crystal	space group	case	theory	remark	result
Al5InP6	#21	(001)-plane biaxial strain: -0.75%	DFT-LDA	-	electron effective mass 0.33 m_0
YWN3	Pmc21	-	RS-DDH	-	computed energy gap 2.27 eV
ULi6O6	#166	-	r2SCAN+D4	doubtful	directionally averaged hole effective mass (harmonic mean) 2.504 m_0
Ca3Sr2BaO6	#5	-	r2SCAN meta-GGA	-	cell volume per atom 19.1 Å3/atom